Computed values

crystal; symmetry; system; method; remark; result
CaMgBiCl; R-3m; -; rev-vdW-DF2; -; atomic volume 28.0 Å3/atom
Mg5Si; P-62m; -; rev-vdW-DF2; doubtful; electronic DOS in a window of about ±0.2 eV centered on the Fermi energy 0.338 states/eV per atom
BaSnN2; I-42d; -; SOGGA; -; me* 0.28 m_e
MgAuZn2; I4/mmm; at the lattice parameters of MgPdZn2; DFT-r2SCAN; -; "average distance from each atom to its closest neighbor 2.685 Å; mean distance d_avg of the 12 nearest atoms from the Au site 2.757 Å"